Simulation summary

HSE06 hybrid DFT predicts that the (10-10) face of NiP2W (P63/mmc, #194) (d_slab = 8.6 Å) has a work function of 5.09 eV.

r2SCAN+SOC predicts that the (010) face of Cu3HfZr (Cmcm, #63) (d_slab = 12.6 Å) has a work function of 3.42 eV.

DFT (PBEsol) predicts that the (001) face of IrRhTi2 (Cmcm, #63) (d_slab = 6.4 Å) has a work function of 4.50 eV.

DFT-LDA gives the (001) surface of TaRh2 (Cmcm) (5.8 Å film) a work function of 4.74 eV.

r2SCAN meta-GGA predicts that a (010) thin film of AgAu5Sc6 (slab thickness ca. 7 Å, Miller indices {110} referred to the underlying cubic lattice) has a work function of 3.62 eV.

vdW-DF-cx predicts that the (100) face of PtS4Y5 (I4/mmm, #139) (d_slab = 3.9 Å) has a work function of 2.62 eV.

DFT (PBEsol) gives the (110) face of Ba3LaMg4 (P4/mmm, #123) (d_slab = 5.9 Å) (remark: doubtful: this method may have relaxed the cell to another structure than the given one) a work function of 2.60 eV.

vdW-DF3-opt2 gives the (010) face of Ca3Ge4Ir2 (C2/m, #12) (d_slab = 4.3 Å) a work function of 3.92 eV.

SOGGA predicts that the (11-20) face of Cu2PdSn2 (P-6m2, #187) (d_slab = 8.8 Å) has a work function of 4.55 eV.

r2SCAN+D3(BJ)+SOC predicts that the (0001) face of As2Mg2Y (P-3m1, #164) (d_slab = 13.7 Å) has a work function of 2.09 eV.

HSE06 hybrid DFT predicts that the (10-11) face of Al4CoPt2 (R-3m, #166) (d_slab = 10.7 Å) has a work function of 4.11 eV.

r2SCAN+SOC predicts that the (100) face of MgRh2Zn2 (P4/mbm, #127) (d_slab = 10.3 Å) has a work function of 4.29 eV.